Simulation summary

[r²SCAN+D4] WOS in R3m, (0001) surface (remark: may be polar): surface energy per unit area = 0.29 J/m^2
[r²SCAN+rVV10] CsTl3F4(110) surface in Pm, monoclinic: surface energy per unit area = 0.23 J/m^2
[r2SCAN meta-GGA] VReSi4(10-2) surface in P21/m, monoclinic: surface energy per unit area = 2.16 J/m^2
[r2SCAN meta-GGA] Ni2Pd4Cu3In3(001) surface in P4/mmm, tetragonal: surface energy per unit area = 1.18 J/m^2
[r2SCAN meta-GGA] Ru5ZnAl7 in P-1, (2-13) surface: surface energy per unit area = 2.00 J/m^2
[r²SCAN+rVV10] PtSbAs in P213, (110) surface: surface energy per unit area = 1.52 J/m^2
[r²SCAN+rVV10] WTeSe(10-10) surface in P31c, trigonal: surface energy per unit area = 1.09 J/m^2
[r2SCAN meta-GGA] chalcopyrite lithium indium diselenide(102) surface in I-42d, tetragonal: surface energy per unit area = 0.49 J/m^2
[r2SCAN meta-GGA] Co2NbAl(21-30) surface in P63/mmc, hexagonal: surface energy per unit area = 2.69 J/m^2
[r2SCAN meta-GGA] BaCu2Si in Pmmn, (121) surface: surface energy per unit area = 0.82 J/m^2
[r2SCAN meta-GGA] V4Mn2CoSi(0001) surface in R-3m, rhombohedral: surface energy per unit area = 2.52 J/m^2
[r2SCAN meta-GGA] TiCuGe in Pnma, (112) surface: surface energy per unit area = 1.67 J/m^2
[DFT-LDA] Sc5Pd4Pt5ZnSn4(121) surface in I-4, tetragonal: surface energy per unit area = 1.51 J/m^2
[r2SCAN meta-GGA] CaNbO3 in Pnma, (001) surface: surface energy per unit area = 1.38 J/m^2
[r2SCAN meta-GGA] TaNi(111) surface in Pmma, orthorhombic: surface energy per unit area = 2.46 J/m^2
[r2SCAN meta-GGA] β-calcium tetraborate(010) surface: surface energy per unit area = 0.95 J/m^2
[r²SCAN+rVV10] Pt2Bi in P63/mmc, (21-30) surface (remark: perhaps lowered by a distortion): surface energy per unit area = 0.54 J/m^2
[r²SCAN+D4] alpha-germanium selenide(100) surface in Pnma, orthorhombic: surface energy per unit area = 0.22 J/m^2
[r2SCAN meta-GGA] Li3Ta8Ir8Al3Sn5(100) surface in Pmm2, orthorhombic (remark: may be polar): surface energy per unit area = 2.35 J/m^2
[r²SCAN+rVV10] K2Ag(HF2)I2(100) surface in C2221, orthorhombic: surface energy per unit area = 0.23 J/m^2
[r²SCAN+rVV10] Ba3AuI5 in P-6m2, (30-31) surface: surface energy per unit area = 0.35 J/m^2
[r2SCAN meta-GGA] Zn15Hf16RuO48(011) surface in P1, triclinic (remark: perhaps lowered by a distortion): surface energy per unit area = 1.64 J/m^2
[r²SCAN+rVV10] LiBaMgAlSiN4(100) surface in P42, tetragonal: surface energy per unit area = 1.19 J/m^2
[r2SCAN meta-GGA] LiNbO3-type PbZnO3(11-20) surface in R3c, rhombohedral: surface energy per unit area = 1.15 J/m^2
[r2SCAN meta-GGA] LiAlC(0001) surface in R-3m, rhombohedral: surface energy per unit area = 0.49 J/m^2
[r2SCAN meta-GGA] Ni13Pd2(100) surface in P-1, triclinic: surface energy per unit area = 2.09 J/m^2
[r²SCAN+rVV10] Li2MgSnSe4(100) surface in Aem2, orthorhombic: surface energy per unit area = 0.56 J/m^2
[r2SCAN meta-GGA] K2(NO2)(NO3) in Pmc21, (110) surface: surface energy per unit area = 0.18 J/m^2
[r2SCAN meta-GGA] SrAcS2(10-14) surface in R-3m, rhombohedral: surface energy per unit area = 0.56 J/m^2
[r2SCAN meta-GGA] Ag2BeSnS4(213) surface in I-42m, tetragonal (remark: may be polar): surface energy per unit area = 0.53 J/m^2
[r²SCAN+rVV10] Re3As7(211) surface in Im-3m, cubic: surface energy per unit area = 1.09 J/m^2
[r2SCAN meta-GGA] Zr2Fe3Ni in R-3m, (01-15) surface: surface energy per unit area = 2.32 J/m^2